DFT results

Q: What does r²SCAN+SOC give for a (001)-oriented Y2GaTe surface in Cmcm, orthorhombic (8.2 Å film)?
A: The density of states within about 0.2 eV of the Fermi level is 0.770 states/eV per atom.

Q: What does r²SCAN+rVV10 give for a neutral Pt vacancy (site 1 of 3) in Sr2Pt4Ga3Sb in P-4m2, tetragonal (30-atom cell, from the pure elements) (remark: doubtful: it includes the strain energy of another functional's geometry)?
A: The formation energy is 1.38 eV.

Q: What does HSE06 give for a neutral Ca vacancy (13-fold site) in Ca2LaCu in P4mm, tetragonal (32-atom cell)?
A: The density of states within about 0.4 eV of the Fermi level is 0.863 states/eV per atom.

Task: estimate the HISS result for a (11-20)-oriented AlBiS2 surface in R-3m, rhombohedral (10.5 Å film) (remark: doubtful: it includes the strain energy of another functional's geometry).
Answer: surface energy 0.39 J/m2

Task: estimate the BEEF-vdW result for Ca4Cu3AgCo2O4S4 in C222, orthorhombic (remark: doubtful: it includes the strain energy of another functional's geometry).
Answer: formation energy -1.32 eV/atom

Task: estimate the HSE06 result for ordered Hf0.5Zr0.5O2 in I4_1/a, tetragonal.
Answer: calculated band gap 5.98 eV

Q: What does r²SCAN+SOC give for a (110)-oriented Hf2AgCu surface in P4mm, tetragonal (9.4 Å film) (remark: doubtful: it includes the strain energy of another functional's geometry)?
A: The surface energy is 1.84 J/m2.

Task: estimate the PET-OMat-S (machine-learned potential) result for a Fe-on-Pd substitution (site 1 of 5) in NbPd14Ag in P4/mmm, tetragonal (1 in 28).
Answer: substitution energy -0.48 eV

Q: What does LDA give for InGaSb2 in Pmn21 (remark: doubtful: it includes the strain energy of another functional's geometry)?
A: The formation energy is -0.11 eV/atom.

Q: What does HSE06 give for a (110)-oriented Mn2FeAs surface in F-43m, cubic (4.0 Å film)?
A: The net magnetic moment is 2.68 μB/atom.

Q: What does HISS give for a (110)-oriented fluorite PaO2 surface (5.7 Å film)?
A: The calculated band gap is 0.00 eV.

Q: What does PBEsol give for CsPbI2Br in Cmc2_1, orthorhombic?
A: The bulk modulus is 16 GPa.

Task: estimate the r²SCAN+rVV10+SOC result for Y3RuAl3Sn2 in P31m, trigonal.
Answer: density of states within about 0.4 eV of the Fermi level 0.313 states/eV per atom

Q: What does r2SCAN give for a Bi-on-Se substitution (4-fold site) in Sr2SnSe4 in Ama2, orthorhombic (1 in 16)?
A: The substitution energy is 2.83 eV.

Q: What does LDA give for the (110) surface of Pb3SnS2Se2 in P4/mmm (6.0 Å film)?
A: The calculated band gap is 1.31 eV.

Q: What does rev-vdW-DF2 give for a neutral Cr vacancy in CrAl7 in Fm-3m (32-atom cell)?
A: The density of states within about 0.4 eV of the Fermi level is 0.480 states/eV per atom, the spin polarisation near the Fermi level is -2.14 %, the net spin moment of the cell is 7.651 μB and the largest spin moment on one atom is 2.518 μB.

Q: What does rVV10 give for an isolated sheet of ZrSn2Se6 in R-3, rhombohedral (3 layers) (remark: doubtful: the cells may differ in a second way, such as a distortion that only some of them made, so their differences needn't come from the stated change)?
A: The electron affinity is 5.95 eV.

Task: estimate the r²SCAN+rVV10 result for Cr2Ga2Se3S3 in Cm, monoclinic.
Answer: hole mass (harmonic mean over directions) 0.632 m_e, largest spin moment on one atom 3.095 μB and energy of mixing from CrGaSe3 and CrGaS3 in the Cmc21 structure 10.65 meV/atom

Q: What does r2SCAN give for a Pd-on-Pt substitution in PtNi3GeSi3 in R3, rhombohedral (1 in 4)?
A: The density of states within about 0.4 eV of the Fermi level is 0.370 states/eV per atom.

Q: What does r2SCAN give for a neutral Pt vacancy (site 2 of 2) in TiPt3Se8 in P-3m1, trigonal (36-atom cell)?
A: The density of states within about 0.4 eV of the Fermi level is 0.278 states/eV per atom.

Q: What does SCAN give for an Y-on-Sc substitution in Sc2ZnAl in P4/mmm, tetragonal (25% Y)?
A: The density of states within about 0.4 eV of the Fermi level is 0.564 states/eV per atom.

Task: estimate the r2SCAN result for the (001) surface of MgHf2S4 in C2/m (5.5 Å film).
Answer: surface energy 1.73 J/m2

Task: estimate the HSE06 result for Ca2RuCuZn6 in C2/m.
Answer: density of states within about 0.4 eV of the Fermi level 0.338 states/eV per atom

Task: estimate the WC result for a (001)-oriented Cu2Al surface in Cmcm, orthorhombic (4.2 Å film).
Answer: work function 4.77 eV